First-principles data

lithium gallium diselenide (LiGaSe₂) in P-4m2
functional: PBEsol
elastic tensor component C33: 55.01 GPa
elastic tensor component C44: 15.93 GPa
ν_H: 0.319
longitudinal wave speed c_L in a polycrystal: 3.864 km/s
v_t (polycrystal): 1.991 km/s
Debye temperature from elastic constants: 234.4 K

TaV6 in I4/mmm, on the lattice of TaNb6
functional: HISS
calculated band-gap energy: 0.00 eV

yttrium gallium selenide (Y₂Ga₂Se) in R-3m
functional: PET-MAD-S 1.6 (machine-learned potential)
volume per atom: 22.4 Å³/atom

Heusler MnCo₂Sn, (111) plane strained biaxially by +1.5%, remaining dimensions unchanged
functional: r2SCAN
DOS within ~0.2 eV of E_F: 0.521 states/eV per atom
Fermi-surface average of v_F: 4.307 10⁵ m/s
spin polarization around the Fermi energy: -1.79 %
maximum spin magnetic moment on a single atom: 3.522 μB
strain energy E_s: 7.424 meV per atom
mean in-plane stress (negative in compression): 5.761 GPa
measured: unstrained MnCo2Sn (L2_1, Fm-3m): ordered moment = 4 μB (for Mn)

lithium bismuth oxide (Li₇BiO₆) in R3, at the lattice parameters of Li₇NbO₆
functional: mBJ
calculated E_g (direct): 4.137 eV

LaIr₂Sn₂ intermetallic in I4/mmm, at the lattice parameters of LaIr₂Ga₂
functional: rev-vdW-DF2
DOS within ~0.2 eV of E_F: 0.494 states/eV per atom

Ca3In2O5Se in P4/mmm
functional: r2SCAN
orientationally averaged effective hole mass (harmonic average): 0.935 m_e

LiZrCoPb intermetallic in P4₂/mmc
functional: PET-OMat-S (machine-learned potential)
relative energy E_rel (reference: F-43m ordering): 181.4 meV per atom

Ti₅In intermetallic in Cmmm, +0.75% [010] uniaxial strain
functional: r2SCAN
lattice parameter a: 4.142 Å
cell length b: 12.64 Å
cell parameter along the c axis: 4.092 Å
mass density: 5.489 g/cm³
average nearest-neighbor distance ⟨d_NN⟩: 2.869 Å
minimum first-shell distance around In: 2.911 Å

Zr2Ti2Ru3N7 in R3m, -0.5% biaxial strain in the (0001) plane
functional: PET-MAD-S 1.6 (machine-learned potential)
strain energy E_s: 0.771 meV per atom
mean in-plane stress (negative in compression): -2.498 GPa

Mg₅NiIn intermetallic in P4/mmm, ε_biax = +1.5% in the (001) plane
functional: r2SCAN
remark: doubtful
strain energy E_s: 1.902 meV per atom

Sn₃SeTe₂ in C2/c
functional: r2SCAN0
calculated E_g (direct): 0.442 eV

niobium tantalum molybdenum selenide (Nb₂TaMoSe₈) in Pmm2
functional: LDA
remark: doubtful: it includes the strain energy of another functional's geometry
formation enthalpy: -0.82 eV per atom

cadmium silicon diphosphide chalcopyrite, -1.6% [110] uniaxial strain
functional: HSE06
volume per atom: 21.1 Å³/atom

CuGeF6 in P-1
functional: SevenNet-l3i5 (machine-learned potential)
formation enthalpy: -2.11 eV per atom

Ga₂AlN₂P in Imm2, ε_biax = +0.5% in the (010) plane
functional: PBEsol
remark: doubtful: the gap is so narrow that the bands may be crossed or inverted
calculated band-gap energy: 0.09 eV